Simulation summary

compound; symmetry; system; theory; remark; result
Br7ClTaY; P1; under biaxial strain of -2.4% in the (100) plane; PBE+D3(BJ); doubtful; harmonic mean of the directional hole effective masses 2.244 mₑ
CaGaGeH; P3m1; biaxially strained by +2% in the (0001) plane, cell otherwise fixed; DFT (r2SCAN); -; "harmonic mean of the directional hole effective masses 0.230 mₑ; energy difference ΔE with respect to the unstrained lattice 7.626 meV/atom; mean in-plane stress σ_∥ (positive = tensile) 3.543 GPa"
Al2GaN3; P3m1; -; DFT (PBEsol); -; harmonic mean of the directional hole effective masses 0.713 mₑ
Ba2LaAg5Se6; C2/m; on the lattice of Ba2LaAg5S6; DFT (PBEsol); -; harmonic mean of the directional hole effective masses 0.493 mₑ